sapphire (Al$_2$O$_3$), Ta$_{Al}$, charge +1, spin 1/2, about C1 symmetry, nucleus: O with 3 Al at 1.84 to 2.01 Å and 1 Ta at 1.99 Å, 1.99 Å from the atom with the most spin
functional: r2SCAN on HSE06 geometries
remark: in a test radical the isotropic part was over 25% off the all-electron value
isotropic ¹⁷O hyperfine coupling a: -7.02 MHz
axial ¹⁷O hyperfine coupling b (A∥ = a + 2b): -7.93 MHz

monoclinic HfO$_2$ in P2$_1$/c, Y$_{Hf}$–Ti$_{Hf}$ complex, charge 0, spin 1/2, about C1 symmetry, nucleus: O with 3 Hf at 2.04 to 2.15 Å, 2.69 Å from the atom with the most spin
functional: r2SCAN on HSE06 geometries
remark: a lower, rearranged state exists; in a test radical the isotropic part was over 25% off the all-electron value
isotropic ¹⁷O hyperfine coupling a: -6.76 MHz
axial ¹⁷O hyperfine coupling b (A∥ = a + 2b): -7.36 MHz